First-principles data

| Crystal | System | Theory | Remark | Result |
|---|---|---|---|---|
| OH-terminated amorphous SiO2 (4.1 OH nm⁻²) | etch step (*O)SiF3 + HBr(g) → *OH + SiBrF3(g) (HBr breaking the last Si-O back bond; once the site has reacted with 2 HF), reacting Si initially has nearest neighbors F at 1.56, 1.57 and 1.57 Å and O at 1.60 Å and loses its bond to the one at 1.60 Å, 1.45 nm² cell | HSE06-D3(BJ)//r2SCAN+rVV10 | one patch of a glass that a learned potential made; one site of one small amorphous model; the surface is metastable, as it has a lower form | calculated pre-reaction bandgap of the thin slab with surface states 7.52 eV; vacuum-referenced highest occupied eigenvalue of the slab prior to the step -9.15 eV; vacuum-referenced lowest unoccupied eigenvalue of the slab prior to the step -1.62 eV; calculated Eg of the thin slab at the TS, surface states included 5.95 eV; calculated thin-slab E_gap incl. surface states after reaction and desorption of any volatile product 7.34 eV; vacuum-referenced energy of the slab's highest occupied state after reaction and desorption of any volatile product -8.91 eV |
| Si(100)-(2×1):NH2,H (1 NH2 + 1 H per dimer, all NH2 on one side of the row) | reaction N-H* + AlMe2(OiPr) → N-AlMe(OiPr)* + CH4 (first ligand exchange), slab area 1.18 nm² per cell | HSE06-D3(BJ)//r2SCAN+rVV10 | its k-points omit Γ, so the gap may be too wide | calculated pre-reaction bandgap of the thin slab with surface states included 1.96 eV; position of the slab's highest filled level on the vacuum scale prior to the reaction step -4.84 eV; lowest unoccupied eigenvalue of the slab prior to the step (E_vac = 0) -2.87 eV; calculated thin-slab Eg at the TS including surface states 1.99 eV; calculated energy gap of the reacted thin slab including surface states once any gaseous product has left 1.98 eV; vacuum-referenced highest occupied level of the reacted slab once any volatile product has desorbed -4.39 eV |